First-principles data

| crystal | symmetry | system | functional | remark | result | measured |
|---|---|---|---|---|---|---|
| orthorhombic Ca2Pd2Ge | Fdd2 | (100) surface plane, 7.4 Å film | GGA-PBEsol | - | density of states N(E) averaged over approximately EF ± 0.2 eV 0.658 states/eV per atom | - |
| NiAs-type PtSb | - | - | GGA-PBE | - | density of states N(E) averaged over approximately EF ± 0.2 eV 0.477 states/eV per atom | - |
| CdO | Fm-3m | (001) surface, 12.0 Å film | GGA-PBEsol | - | density of states N(E) averaged over approximately EF ± 0.2 eV 0.065 states/eV per atom | - |
| rhombohedral MnPSe3 | R-3 | nanosheet, 2 layers | RPBE | not the ground state | density of states N(E) averaged over approximately EF ± 0.2 eV 0.378 states/eV per atom; spin polarization around the Fermi energy 43.67 %; largest atomic spin magnetic moment 4.026 μ_B | - |
| NiSi2 | Fm-3m | (110) surface, 9.6 Å film | GGA-PBE | doubtful | density of states N(E) averaged over approximately EF ± 0.2 eV 0.333 states/eV per atom | - |
| 4H-Cu | - | (0001) surface plane, 14.5 Å film | RPBE | - | density of states N(E) averaged over approximately EF ± 0.2 eV 0.330 states/eV per atom | - |
| orthorhombic Ta3WN4 | Imm2 | (100) surface plane, 4.4 Å film | GGA-PBEsol | - | density of states N(E) averaged over approximately EF ± 0.2 eV 0.822 states/eV per atom | - |
| B20 MnSi | P2_13 | - | GGA-PBEsol | - | density of states N(E) averaged over approximately EF ± 0.2 eV 0.735 states/eV per atom; spin polarization around the Fermi energy -25.69 %; largest atomic spin magnetic moment 0.818 μ_B | ordered moment 0.4 μB (B20, for Mn, approximate, helical ordered state) |
| orthorhombic PdNiGe2 | Pmc2_1 | - | GGA-PBEsol | - | density of states N(E) averaged over approximately EF ± 0.2 eV 0.299 states/eV per atom | - |
| tetragonal CuPt | P4/mmm | (110) surface plane, 3.9 Å film | GGA-PBE | - | density of states N(E) averaged over approximately EF ± 0.2 eV 1.100 states/eV per atom | - |
| TiSi | - | (010)-oriented film, about 10 Å thick, with Hf for the outermost Ti | SCAN | - | density of states N(E) averaged over approximately EF ± 0.2 eV 0.489 states/eV per atom | - |
| orthorhombic SiWO4 | Cmmm | - | r²SCAN | - | density of states N(E) averaged over approximately EF ± 0.2 eV 0.223 states/eV per atom | - |
| Ta2VC3 | Immm | (001) surface, 18.6 Å film | LDA | - | density of states N(E) averaged over approximately EF ± 0.2 eV 0.541 states/eV per atom | - |
| FeTeS | P21/c | (010) surface, 8.9 Å film | LDA | doubtful | density of states N(E) averaged over approximately EF ± 0.2 eV 0.724 states/eV per atom | - |
| orthorhombic CuSe2 | - | (010) surface plane, 12.2 Å film | GGA-PBE | - | density of states N(E) averaged over approximately EF ± 0.2 eV 0.533 states/eV per atom | - |
| Ni3Si | Pm-3m | (111) surface, 8.0 Å film | GGA-PBEsol | - | density of states N(E) averaged over approximately EF ± 0.2 eV 1.002 states/eV per atom | - |
| Ru2N | R-3m | (11-20) surface, 5.5 Å film | r²SCAN | - | density of states N(E) averaged over approximately EF ± 0.2 eV 0.790 states/eV per atom | - |
| orthorhombic W2Mo | Cmme | - | GGA-PBE | - | density of states N(E) averaged over approximately EF ± 0.2 eV 0.518 states/eV per atom | - |
| MoRu2Al | Fm-3m | (110) surface, 6.4 Å film | GGA-PBE | - | density of states N(E) averaged over approximately EF ± 0.2 eV 0.681 states/eV per atom | - |
| hexagonal NbSiC2 | P6_3mc | (10-10) surface plane, 5.5 Å film | LDA | - | density of states N(E) averaged over approximately EF ± 0.2 eV 0.488 states/eV per atom | - |
| orthorhombic Lu2AlGaB8 | Amm2 | (010) surface plane, 4.6 Å film | GGA-PBEsol | - | density of states N(E) averaged over approximately EF ± 0.2 eV 0.383 states/eV per atom | - |
| orthorhombic HfTaSi | Fmmm | (110) surface plane, 8.9 Å film | WC | - | density of states N(E) averaged over approximately EF ± 0.2 eV 0.758 states/eV per atom | - |
| rock-salt TiN | Fm-3m | (110) surface, 6.0 Å film | PW91 | - | density of states N(E) averaged over approximately EF ± 0.2 eV 0.556 states/eV per atom | - |
| orthorhombic Y2AlSi2 | Immm | (100) surface plane, 8.2 Å film | r²SCAN | doubtful | density of states N(E) averaged over approximately EF ± 0.2 eV 0.658 states/eV per atom | - |